According to DD-PBE0 on HSE06 geometries, hydrogen in an interstitial position (H$_\text{i}$) in gallium phosphide (charge 0, spin 1/2, about C3v symmetry, nucleus: Ga with 4 P at 2.37 to 2.63 Å, with the most spin) (remark: this charge is never the stable one) has a spin density integrated over the atom's Voronoi cell of 0.254 electrons. According to PBEsol on HSE06 geometries, the aluminum–gold complex (Al$_\text{Si}$–Au$_\text{Si}$) in silicon (charge -1, spin 1/2, about Cs symmetry, nucleus: Si with 3 Si at 2.34 to 2.37 Å and 1 Al at 2.43 Å, 4.49 Å from the atom with the most spin, mean of 2 alike) has a spin density integrated over the atom's Voronoi cell of 0.027 electrons. At the r2SCAN on HSE06 geometries level, a carbon-on-oxygen substitution (C$_\text{O}$) in ferroelectric orthorhombic hafnia (charge -1, spin 1/2, on the O site with 4 Hf at a mean 2.18 Å, about C1 symmetry, nucleus: Hf with 6 O at 2.04 to 2.28 Å and 1 C at 2.19 Å, 2.19 Å from the atom with the most spin) (remark: the electron may be partly the host's own) shows a spin density integrated over the atom's Voronoi cell of 0.058 electrons. At the PBEsol on HSE06 geometries level, the nitrogen self-interstitial (N$_\text{i}$) in beta-silicon nitride (charge 0, spin 1/2, about Cs symmetry, nucleus: Si with 5 N at 1.74 to 1.83 Å, 1.83 Å from the atom with the most spin) shows a spin density integrated over the atom's Voronoi cell of 0.004 electrons.